First-principles data

Q: What does r²SCAN give for a B-for-Mg substitution (BMg) in tetragonal MgF2?
A: The d_min(B–F), q = -1 is 1.44 Å and the displacement of B from the lattice site in charge state -1 is 1.47 Å.